Calculated properties

Within transition-state theory on optB88-vdW//r2SCAN+rVV10 (no better than guessing on published processes), the initial uptake of MoCl5 after the inhibitor (dimethylamino)trimethylsilane (100 Pa; a layer with a one-molecule gap in each cell wherever it stays) on disordered RuO2 layer on Ru(0001), with 3.8 OH per nm² (a model of ruthenium's native oxide) versus amorphous SiO2 with 4.1 OH per nm² (precursor at 10 Pa) (remark: r2SCAN+rVV10 missed its lab check on sticking probabilities; first steps on ideal surfaces, not a film's selectivity; one patch of a glass that a learned potential made; the limits are for a further step that takes 1 s or no time; the slab has a lower form; this approach missed its lab check on selectivity; uptake on oxidised Ru may be too low) is found to have a lower limit of the base-10 logarithm of the rate of uptake on oxidised Ru relative to that on SiO₂ at 250 °C of 0.7 and a log10(r_ox-Ru/r_SiO₂) upper bound (250 °C) of 5.6.